Crystal, Case, Method, Remark, Principal ²⁷Al hyperfine value (smallest in size) [MHz], Principal ²⁷Al hyperfine value (middle in size) [MHz], Principal ²⁷Al hyperfine value (largest in size) [MHz]
aluminum nitride (AlN), "(Mg_Al–Mg_Al) defect complex, charge +1, spin 3/2, about C1 symmetry, nucleus: Al with 4 N at 1.87 to 1.90 Å, 3.75 Å from the atom with the most spin", HSE06, the isotropic part lacks core polarization, -8.90, -9.99, -10.3